Calculated properties

| Crystal | Symmetry | Functional | Energy of formation [eV/atom] |
|---|---|---|---|
| Cs₂HfF₆ | P3̄m1, No. 164 | HSEsol | -3.60 |
| Pt₂B | P6₃/mmc, No. 194 | r2SCAN+rVV10, corrected for spin-orbit coupling | -0.16 |
| CsCl-type LuPd | Pm3̄m, No. 221 | DFT (PBE) | -0.91 |
| EuVO₄ | I4₁/amd, No. 141 | HSE06+D3 | -2.87 |